DFT results

1. dissociative electron attachment to gas-phase SnF₂(NH₂)₂ forming NH₂⁻ and SnF₂(NH₂): r²SCAN-D4//ωB97X-D3(BJ) (remark: not checked against measurements) E_th (thermochemical, 0 K) 2.23 eV
2. gas-phase dissociative ionization e⁻ + MoCp2(OMe)2 → MoCp(OMe)2 + Cp⁺ + 2 e⁻: r²SCAN-D4//ωB97X-D3(BJ) (remark: not checked against measurements) E_th (thermochemical, 0 K) 10.47 eV
3. gas-phase ion-pair dissociation e⁻ + Sn(GeH₃)Cl₃ → Sn(GeH₃)Cl₂⁺ + Cl⁻ + e⁻: PBE0-D3(BJ)//ωB97X-D3(BJ) (remark: not checked against measurements) E_th (thermochemical, 0 K) 7.64 eV
4. the gas-phase dissociative ionization e⁻ + SnH2Et2 → SnH2Et⁺ + C2H5 + 2 e⁻: B2GP-PLYP-D3(BJ)//ωB97X-D3(BJ) (remark: not checked against measurements) E_th (thermochemical, 0 K) 9.66 eV
5. EI fragmentation of gaseous Ru(C₆H₆) to Ru⁺ (Ru(C₆H₆) + e⁻ → Ru⁺ + C₆H₆ + 2e⁻): ωB97M-V//ωB97X-D3(BJ) (remark: not checked against measurements; unsure, as CCSD(T) disagrees; an atom's spin-orbit lowering may be too small) E_th (thermochemical, 0 K) 8.79 eV
6. the gas-phase dissociative electron attachment e⁻ + IrBr → Ir + Br⁻: PBE0-D3(BJ)//ωB97X-D3(BJ) (remark: not checked against measurements) E_th (thermochemical, 0 K) -0.23 eV
7. gas-phase dissociative ionization e⁻ + MoCpMe2 → MoMe2⁺ + Cp + 2 e⁻: ωB97M-V//ωB97X-D3(BJ) (remark: not checked against measurements; a ground state's spin is unsure) E_th (thermochemical, 0 K) 10.65 eV
8. gas-phase electron-impact dissociative ionization Te(NH₂)₂ + e⁻ → NH₂⁺ + Te(NH₂) + 2e⁻: r²SCAN-D4//ωB97X-D3(BJ) (remark: not checked against measurements) E_th (thermochemical, 0 K) 13.21 eV
9. neutral loss of CO on electron ionization of gaseous Ni(CO)₃(PH₃) (products: Ni(CO)₂(PH₃)⁺ + CO + 2 e⁻): ωB97M-V//ωB97X-D3(BJ) (remark: not checked against measurements; far from the other functionals; the double hybrid and the other functionals disagree) E_th (thermochemical, 0 K) 7.94 eV
10. neutral loss of SiCl₃ on electron ionization of gaseous Co(SiCl₃)(CO) (products: Co(CO)⁺ + SiCl₃ + 2 e⁻): PBE0-D3(BJ)//ωB97X-D3(BJ) (remark: not checked against measurements) E_th (thermochemical, 0 K) 9.80 eV
11. gas-phase dissociative electron attachment e⁻ + AsHPh → AsH⁻ + Ph: ωB97M-V//ωB97X-D3(BJ) (remark: not checked against measurements) E_th (thermochemical, 0 K) 2.05 eV
12. GeF₃(NH₃)⁺ formation from gas-phase GeF₄(NH₃) (e⁻ + GeF₄(NH₃) → GeF₃(NH₃)⁺ + F + 2e⁻): ωB97M-V//ωB97X-D3(BJ) (remark: not checked against measurements) E_th (thermochemical, 0 K) 12.28 eV
13. the gas-phase ion-pair formation e⁻ + Rh(NH2)(OAc)2 → Rh(NH2)(OAc)⁺ + OAc⁻ + e⁻: B2GP-PLYP-D3(BJ)//ωB97X-D3(BJ) (remark: not checked against measurements) E_th (thermochemical, 0 K) 8.18 eV
14. Ga(NH₂)₂⁺ formation from gas-phase GaH(NH₂)₂ (e⁻ + GaH(NH₂)₂ → Ga(NH₂)₂⁺ + H + 2e⁻): ωB97M-V//ωB97X-D3(BJ) (remark: not checked against measurements) E_th (thermochemical, 0 K) 10.13 eV
15. gas-phase dipolar dissociation e⁻ + Ir(NH₂) → Ir⁺ + NH₂⁻ + e⁻: r²SCAN-D4//ωB97X-D3(BJ) (remark: not checked against measurements; a ground state's spin is unsure) E_th (thermochemical, 0 K) 11.51 eV
16. gas-phase ion-pair dissociation e⁻ + SiF₂Br → SiFBr⁺ + F⁻ + e⁻: B2GP-PLYP-D3(BJ)//ωB97X-D3(BJ) (remark: not checked against measurements) E_th (thermochemical, 0 K) 11.01 eV